When a neutral vacancy on the Re sublattice (site 1 of 2) in Re$_{3}$WB$_{8}$ (Cm, No. 8) (24-atom supercell, elemental reference states) is calculated with MACE-MPA-0 (machine-learned potential), the ΔE$_{f}$ is 4.33 eV. We ran DFT (r2SCAN) on Au$_{3}$Ag$_{2}$Eu (P6/mmm, No. 191) (remark: doubtful) and found that its N(E) within ~0.4 eV of E$_{F}$ is 0.893 states/eV per atom and its spin polarization P close to the Fermi level is 58.68 %. When the (100) facet of ordered In$_{0.6}$Ga$_{0.4}$P (I$\bar{4}$m2, No. 119) (6.1 Å thick layer) is calculated with DFT (PBE), the theoretical direct band gap is 0.950 eV. We ran DFT (PBE) on SnPbPCl (R3m, No. 160) and found that its N(E) within ~0.4 eV of E$_{F}$ is 0.077 states/eV per atom. We ran RPBE+D3 on a 2D sheet of BiSb$_{3}$Se$_{2}$Te$_{4}$ (Cm, No. 8) (thickness 1 layer) and found that its valence band maximum below the vacuum level is 4.90 eV. When an Al dopant on a Si site (next to 4 Pd, 4 Si and 3 Ti) in PdTiSi$_{2}$ (Pmn2$_{1}$, No. 31) (1 in every 16 substituted) is calculated with DFT (PBEsol), the substitutional energy is -0.51 eV. We ran DFT (r2SCAN) on a neutral vacancy on the Nb sublattice (site 2 of 4) in WNb$_{4}$CN$_{4}$ (P3m1, No. 156) (40 atoms per supercell) and found that its average outward relaxation of the first-neighbor shell around the defect is 0.081 Å and its largest displacement magnitude among host-lattice atoms is 0.237 Å. We ran PET-OMat-S (machine-learned potential) on the (11$\bar{2}$0) facet of Ga$_{2}$NP (P3m1, No. 156) (7.1 Å thick layer) and found that its surface formation energy is 0.33 J m⁻². We ran DFT (PBE) on the (100) facet of TaTe$_{4}$ (P4/mcc, No. 124) (13.3 Å thick layer) and found that its surface formation energy is 0.10 J m⁻². When a neutral Sn vacancy in Ba2ZrSnO6 (Fm-3m) (40-atom cell) is calculated with DFT (PBE) (remark: doubtful: the moment doesn't fit the electron count, so bands are partly filled on this k-mesh), the total spin moment per cell is 3.333 μB and the maximum spin magnetic moment on a single atom is 0.423 μB. When a Mn dopant on a Mo site in MoGeSi (I4mm, No. 107) (1 in every 9 substituted) is calculated with DFT (PBEsol), the N(E) within ~0.4 eV of E$_{F}$ is 0.225 states/eV per atom, the spin polarization P close to the Fermi level is 12.54 %, the total spin moment per cell is 0.630 μB and the maximum spin magnetic moment on a single atom is 0.613 μB. We ran DFT (PBE) on the (010) facet of LaSeBr (Pnma, No. 62) (4.5 Å thick layer) and found that its valence band maximum below the vacuum level is 6.12 eV.